DFT results

HSE06 predicts that a lithium-on-aluminum substitution complexed with a silicon-on-aluminum substitution (LiAl–SiAl) in aluminum nitride AlN (charge 0, spin 1/2, about C1 symmetry, nucleus: Al with 4 N at 1.87 to 1.91 Å, 1.89 Å from the atom with the most spin, the higher in isotropic coupling's size of 2 such) has a ²⁷Al C_Q of 5.09 MHz, an EFG asymmetry (V_xx − V_yy)/V_zz of 0.48, a Voronoi spin population of the atom of -0.003 electrons, a N_s↑ − N_s↓ in the atom's PAW sphere of -0.003 electrons, a PAW-sphere p spin population of the atom of -0.005 electrons and a d contribution to the site's PAW-sphere spin magnetisation of 0.003 electrons. r2SCAN on HSE06 geometries predicts that a cobalt-on-aluminum substitution (CoAl) in alpha-Al2O3 (charge +1, spin 1/2, about C3 symmetry, nucleus: Al with 6 O at 1.84 to 2.04 Å, 3.57 Å from the atom with the most spin, mean of 3 alike) has a ²⁷Al C_Q of 3.25 MHz and a Voronoi spin population of the atom of 0.001 electrons.